According to DD-PBE0 on HSE06 geometries, Cd at a substitutional site in diamond cubic elemental silicon (charge 0, spin 1, about C3v symmetry, nucleus: Si with 3 Si at 2.31 to 2.34 Å and 1 Cd at 2.57 Å, with the most spin, mean of 3 alike) (remark: the ground state is unsure) has a net unpaired spin inside the atomic Voronoi polyhedron of 0.247 electrons.